[B2GP-PLYP-D3(BJ)//ωB97X-D3(BJ)] gas-phase dissociation CH3CF=CH2 → CH2=CF + CH3, parent molecule: 2-fluoropropene (remark: not checked against measurements): 0 K bond dissociation energy = 4.48 eV
[PBEsol + Landauer transport] H at the symmetric Σ11 (113)[1-10] tilt GB in face-centered cubic Ir, interstitial, 8.16 solute atoms per nm² (remark: the same calculation in r2SCAN missed its lab check on pure metals' clean boundaries; may not be converged): solute-induced increase in specific grain boundary resistance = 0.025 fΩ m², specific resistance = 0.304 fΩ m², average electron reflection coefficient = 38.4 %, Landauer–Büttiker conductance per unit area = 1.263 ×10¹⁵ S/m²
[transition-state theory on optB88-vdW//r²SCAN+rVV10] pristine Mo(110), reaction Ru(dmpd)2 → C14H21Ru* + H* (by C-H scission; Ru(dmpd)2 = bis(2,4-dimethylpentadienyl)ruthenium), 1.12 nm² cell, gas at 10 Pa (remark: r2SCAN+rVV10 missed its lab check on sticking probabilities; the adsorbed molecule has a nearly broken bond): log10(net TOF / s⁻¹) at 150 °C, without competing reactions = 4.2, log10(net TOF / s⁻¹) at 250 °C, without competing reactions = 4.1, log10(net TOF / s⁻¹) at 350 °C, without competing reactions = 4.1, log10(net TOF / s⁻¹) at 450 °C, without competing reactions = 4.1
[scalar-relativistic PBE0] isolated neutral Ag–Hf diatomic system, lowest electronic state found, relative to the separate atoms (remark: not checked against measurements; lacks spin-orbit coupling, which matters here): E_int at R = 1.1 Å = 148.5 eV, E_int at R = 1.2 Å = 94.34 eV, E_int at R = 1.3 Å = 60.41 eV, E_int at R = 1.4 Å = 38.72 eV, E_int at R = 1.5 Å = 24.85 eV, E_int at R = 1.6 Å = 15.94 eV
[LC-ωPBE-D3(BJ)/SMD//B3LYP-D4 with no outer waters] complexation equilibrium [Ni(H2O)6]²⁺ + H2PO4⁻ ⇌ [Ni(H2PO4)(H2O)5]⁺ + H2O in water, ligand, in any protonation state: phosphate (remark: the same calculation in ωB97M-V/SMD missed its lab check; the method's mean absolute error on like measurements is 8.8 log units): base-10 logarithm of the binding constant K at 25 °C = 6.2
[HSE06 on r²SCAN geometries] a-InGaZnO4 (cooling rate 270 K/ps), Ga atom (bonded to 5 O; 3.43 Å from the defect) at interstitial H (charge -1; as a hydroxyl; nearest metals Zn at 2.4 Å, Ga at 2.4 Å, Ga at 2.8 Å, Ga at 3.4 Å and Ga at 3.6 Å) (remark: such values missed their lab check; a learned potential made the glass; metals trap two of the electrons, and in HSE06 such forms are almost never as stable as charge +1; includes a lasting rearrangement of the glass): C_Q(⁷¹Ga) = 16.7 MHz
[ωB97M(2) with measured sublimation enthalpies] reaction Rh(CH2CHCH2)3(g) + 3/2 CH3OH(g) → Rh(s) + 3/2 HCHO(g) + 9/2 C2H2(g) + 9/2 H2(g) (remark: the same calculation in ωB97M-V missed its lab check): ΔH(298 K) of reaction = 10.13 eV
[PBE0-D3(BJ)//ωB97X-D3(BJ)] gaseous InMe2(SMe), name: (methanethiolato)dimethylindium (remark: not checked against measurements): vertical ionisation energy (VIE) = 8.45 eV, adiabatic ionization energy = 7.91 eV, adiabatic electron affinity = 0.55 eV, anion VDE = 1.36 eV
[ωB97X-D3(BJ)] gaseous Hf(NH2)2, name: diamidohafnium: zero-point vibrational energy (ZPVE) = 1.307 eV, minimum harmonic frequency ω_min = 122 cm⁻¹, maximum harmonic wavenumber ν̃_max = 3658 cm⁻¹
[PBE0-D3(BJ)/SMD//B3LYP-D4 with no outer waters] the aqueous conversion of [GaCl3(H2O)] (tetrahedral, singlet) to [GaCl3(H2O)3] (octahedral, singlet), balanced by liquid water (remark: not checked against measurements): standard ΔG at 25 °C = 31.4 kJ/mol
[r²SCAN ΔSCF] diamond cubic Si (Fd-3m), Y on Si's site, charge +1, atom: Y with 8 Si at 2.69 to 3.34 Å, part of the defect (remark: such values missed their lab check, which had only other elements; one k-point can split like atoms by about 0.3 eV): Y 3d BE shift due to initial-state effects, relative to the Y-on-Si defect at q = -1 = 0.57 eV
[HSE06 ΔSCF on r²SCAN+rVV10 geometries] gaseous 1-dimethylamino-2-propanol (Hdmap), C atom (bonded to 3 H and C), isolated molecule: vacuum-referenced C 1s core-level binding energy calibrated against one experimental peak = 290.47 eV, C 1s core-level shift with respect to C bound to 4 H atoms in gaseous CH4 = -0.37 eV
[RPBE] Al (Fm-3m, #225), in shear on (001) along [100], other stresses relaxed: τ_true at shear strain γ = 1.4% = 0.45 GPa, τ_true at shear strain γ = 3.5% = 1.11 GPa, τ_true at shear strain γ = 7% = 2.21 GPa, τ_true at shear strain γ = 10.5% = 3.17 GPa, τ_true at shear strain γ = 14% = 3.85 GPa
[DD-RSH-CAM] 3R-InSe, tungsten interstitial defect (W_i): minimum W–Se interatomic distance in charge state +3 = 2.67 angstrom, minimum W–Se interatomic distance in charge state +2 = 2.65 angstrom, minimum W–Se interatomic distance in charge state 0 = 2.57 angstrom, minimum W–In interatomic distance in charge state -1 = 2.74 angstrom
[transition-state theory on rev-vdW-DF2//r²SCAN+rVV10] pristine Cu(111), methanesulfonic acid adsorbed, 0.88 nm² cell (remark: this method missed its lab check on desorption): Arrhenius E_des for intact molecular desorption at 250 °C = 0.43 eV, log10[k_des,mol (s⁻¹)] at 150 °C = 11.4, log10[k_des,mol (s⁻¹)] at 250 °C = 12.4, log10[k_des,mol (s⁻¹)] at 350 °C = 13.1
[rev-vdW-DF2//r²SCAN+rVV10] β-phase Si3N4 (0001) surface functionalized with NH2 at 6.0 groups/nm² and NH at 6.0 groups/nm², etch step (*N)2(*NH)Si(OH) + HF(g) → (*N)2SiF(OH)···*NH2 (HF adding across the Si-N back bond (to *NH)), 1.50 nm² cell (remark: r2SCAN+rVV10 missed its lab check on barriers; a higher saddle may lie on the way): activation energy E_a with respect to the adsorbed reactant state = 1.27 eV, relative TS energy (separated reactants = 0) = 0.58 eV, backward barrier = 0.18 eV
[transition-state theory on r²SCAN+rVV10] amorphous HfO2 surface with an OH density of 6.7 nm⁻², reaction AlMe2(OiPr) → AlMe(OiPr)* + Me* (AlMe2(OiPr) = isopropoxodimethylaluminium), 1.19 nm² cell, gas at 10 Pa (remark: this method missed its lab check on sticking probabilities; includes a rearrangement of the surface; one patch of a glass that a learned potential made; the product can fall back, so it assumes a further step that takes 1 s; with estimated vibrations): log10(net TOF / s⁻¹) at 150 °C, without competing reactions = -4.4, log10(net TOF / s⁻¹) at 250 °C, without competing reactions = -3.6, log10(net TOF / s⁻¹) at 350 °C, without competing reactions = -3.0, log10(net TOF / s⁻¹) at 450 °C, without competing reactions = -2.7
[transition-state theory on optB88-vdW//r²SCAN+rVV10] model native oxide of W: a-WO3, 4.1 OH nm⁻², reaction OH* + aniline → NHPh* + H2O, 1.46 nm² cell, gas at 10 Pa (remark: r2SCAN+rVV10 missed its lab check on sticking probabilities; an upper limit; from a constrained structure, not a true saddle; one patch of a glass that a learned potential made; with estimated vibrations): log10(net TOF / s⁻¹) at 150 °C, without competing reactions = -9.0, log10(net TOF / s⁻¹) at 250 °C, without competing reactions = -7.3, log10(net TOF / s⁻¹) at 350 °C, without competing reactions = -6.2, log10(net TOF / s⁻¹) at 450 °C, without competing reactions = -5.4
[ωB97M-V/SMD//B3LYP-D4] first Si-N hydrolysis intermediate (silicon nitride cluster model Si(NHSiH3)(OH)2-NHSiH3, H3PO4-assisted, aqueous), 3 further explicit waters, etchant at 1 mol/L, associative path; at this point: adduct: Wiberg bond index (WBI) for the Si-N bond to the departing group = 0.43, IAO partial charge of the central Si = 1.80 e, leaving N atom charge (IAO) = -0.93 e
[ωB97M-V/C-PCM//B3LYP-D4] the aqueous cleavage of the Si-C bond of Si(OH)F2-CH3 (a cluster model of a low-k organosilicate) by HF, 3 further explicit waters, etchant at 1 mol/L, associative path (remark: this method missed its lab check): ΔG_RC relative to isolated reactants (T = 25 °C) = 27.6 kJ/mol, ΔG(separated reactants → TS1) for Si-F formation with 2 H transfers at 25 °C = 60.5 kJ/mol, G(adduct intermediate) − G(separated reactants) at 25 °C = 27.0 kJ/mol, Gibbs free energy of TS2 (Si–C bond cleavage with 2 H transfers) relative to the separated reactants at 25 °C = 154.7 kJ/mol, free energy of the product complex with respect to the isolated reactants at 25 °C = -47.7 kJ/mol
[PBE0-D3(BJ)//ωB97X-D3(BJ)] gaseous Ta(NEt2), name: (diethylamido)tantalum (remark: not checked against measurements): vertical first electron affinity = 0.21 eV, adiabatic electron affinity = 0.28 eV, anion VDE = 0.36 eV
[r²SCAN + T-matrix and Boltzmann transport] zinc-blende InP (F-43m, #216), copper interstitial defect (Cu_i), charge +1, no free-carrier scattering (remark: this method missed its lab check on dopants that give free carriers; the defect's scattering is probably a little low; rough, as an atom is too loosely held to be harmonic): κ_ph (T = 300 K, n_def = 1 × 10¹⁷ cm⁻³) = 63.7 W/m-K, 300 K lattice thermal conductivity at a defect density of 1E18 cm-3 = 60.2 W/m-K, κ_L at 300 K with 1 × 10¹⁹ defects/cm³ = 46.9 W/m-K, lattice contribution to the thermal conductivity at 300 K with 1 × 10²⁰ defects per cm³ = 25.4 W/m-K, lattice thermal conductivity at 300 K for a defect concentration of 1 × 10²¹ cm⁻³ = 12.2 W/m-K
[HSE06] an O vacancy near the interface of HfO2/SiO2 on Si0.75Ge0.25(001) strained to Si, 2.6 Å into the amorphous SiO2 from interface 1, the upper (001) face of Si0.75Ge0.25 against SiO2, total charge 0, reaction: among the atoms of Si-Si + H2, a step that breaks H-H and forms Hf-O, Si-H and Si-H (remark: one path at one site in one model; the reactants have a lower arrangement; not checked against measurements): energy of the final state relative to the initial state = -2.46 eV
[HSE06 ΔSCF on r²SCAN+rVV10 geometries] hydroxylated α-Al2O3(0001), with 15.3 bridging OH per nm², Al atom (in C4H10Al; bonded to 2 C, and to 2 O of the surface) of the adsorbed product of the step O-H* + AlEt3 → O-AlEt2* + C2H6, coverage 0.73 per nm² (remark: its lab check passed, but had no case like this; the product may have lower forms): Al 2p3/2 core-level shift with respect to the substrate line = -0.44 eV